compound; symmetry; system; functional; remark; result
zinc-blende BN; -; O interstitial, net charge: +1, unpaired electrons: 1; DFT (PBEsol); from a small supercell, whose images affect the defect strongly; "shortest O–N interatomic distance 1.29 Å; spring constant for stretching between oxygen and the closest nitrogen atom 51.6 eV/Å²; nearest-neighbor O–B distance (2 B atoms) 1.48 Å; k_stretch(O–B) for the 2 nearest B atoms 11.0 eV/Å²"
wurtzite AlN; P63mc; interstitial O, neutral; DFT (PBEsol); -; "shortest O–N interatomic distance 1.47 Å; spring constant for stretching between oxygen and the closest nitrogen atom 20.9 eV/Å²; shortest O–Al interatomic distance 1.75 Å; spring constant for stretching between oxygen and the closest aluminum atom 16.5 eV/Å²; interatomic distance r_O–Al (2nd nearest Al) 1.84 Å; radial O–Al force constant kr (2nd closest neighbouring Al atom) 9.6 eV/Å²"
wurtzite GaN; P63mc; interstitial O, charge +1, 1 unpaired electron; DFT (r2SCAN); -; "shortest O–N interatomic distance 1.36 Å; spring constant for stretching between oxygen and the closest nitrogen atom 33.6 eV/Å²; nearest-neighbor O–Ga distance (2 Ga atoms) 1.94 Å; k_stretch(O–Ga) for the 2 nearest Ga atoms 6.5 eV/Å²"